DFT results

With r2SCAN+rVV10 shifted to the HSE06 gap, we obtain for C17H12N2O3 (Cc, No. 9) a threshold energy for direct absorption of 1 per micrometer of 3.18 eV, a calculated optical absorption onset relative to E_g of 0.20 eV, a threshold energy for direct absorption of 10 per micrometer of 3.31 eV, a direct optical absorption coefficient α at λ = 589 nm of 0.00 per μm and an ideal solar conversion efficiency of a 0.5 micron thick PV cell without phonon-assisted absorption of 3.0 %.

With DFT-r2SCAN, we obtain for Sr2LaAu6 (P6/mmm) (remark: metallic, and in good metals electrons carry most of the heat) a Pugh's ratio B/G of 3.84, a longitudinal acoustic velocity of 2.86 km s⁻¹, a transverse speed of sound of 1.26 km s⁻¹, a Debye velocity of 1.42 km s⁻¹, a θ_D of 144 K and a κ_min of 0.35 W/m·K.

Calculations on Mg8Au (I4/mmm) with DFT-r2SCAN yield a lightness in the CIE L*a*b* color space of 95, a CIE 1976 a* coordinate of 0.00, a b* (CIELAB color) of 0.00 and a C* (CIELAB color) of 1.

With DFT-r2SCAN, we obtain for Li5ThP3 (Cmcm) a ⟨q_Bader⟩(Li) of 0.86 e, a ⟨q_Bader⟩(Th) of 2.05 e and a ⟨q_Bader⟩(P) of -2.11 e.

Calculations on MgZn2-type KPb2 with DFT-r2SCAN yield a compression modulus of 26 GPa.

Calculations on Ti20Ge9Sb3 (Pm, No. 6) with DFT-r2SCAN yield a mean Ti Bader volume of 12.2 Å^3, a mean Ge Bader volume of 23.2 Å^3 and a mean Sb Bader volume of 27.0 Å^3.

Calculations on K3Tl2InO6 (C2/m, No. 12) with DFT-HSE06 yield a calculated minimum direct energy gap of 2.55 eV, a calculated energy gap including spin-orbit interaction of 2.41 eV and a calculated smallest same-k valence-to-conduction gap with SOC of 2.52 eV.

Calculations on Sr6Ag5Sn (Cmmm, No. 65) with DFT-r2SCAN yield a free-carrier plasma energy without interband screening of 3.20 eV, a lowest of the three principal unscreened plasma energies of 3.09 eV, a lowest plasmon frequency of 6.99 eV, a LSPR quality factor −ε′/ε″ (λ = 633 nm) of 0.55, a solar absorptance at zero transmittance of 41 % and a T_lum (film thickness 10 nm) of 46 %.